Computed values

Q: What does r2SCAN give for tetragonal strontium hafnium oxide?
A: The strain at the best simple match to Ge(001) that keeps its symmetry is 1.2 %.